PBEsol predicts that CsRbPdS2 (space group Imm2) has a transverse speed of sound in a polycrystal of 1.821 km/s and an elastic Debye temperature of 202.2 K.
PBEsol gives Ru4FeAl5 (space group No. 123) a transverse speed of sound in a polycrystal of 3.806 km/s and an elastic Debye temperature of 537.9 K.
PBEsol predicts that Mn2Co (space group I41/amd) (remark: not the ground state; doubtful) has a transverse speed of sound in a polycrystal of 4.019 km/s and an elastic Debye temperature of 605.4 K.
PBEsol predicts that Ta2NbW9 (space group Immm) has a transverse speed of sound in a polycrystal of 2.680 km/s and an elastic Debye temperature of 353.5 K.
PBEsol gives InPS2Se2 (space group No. 5) a transverse speed of sound in a polycrystal of 1.698 km/s and an elastic Debye temperature of 190.7 K.
r2SCAN gives Cd4SeSTe2 (space group I-4) a transverse speed of sound in a polycrystal of 1.664 km/s and an elastic Debye temperature of 177.6 K.
PET-OMat-S (machine-learned potential) predicts that Lu5Sc3C6 (space group No. 1) has a transverse speed of sound in a polycrystal of 2.381 km/s and an elastic Debye temperature of 318.8 K.
PET-MAD-S 1.6 (machine-learned potential) predicts that Zr10ZnCdPb6 (space group No. 162) has a transverse speed of sound in a polycrystal of 2.414 km/s and an elastic Debye temperature of 282.6 K.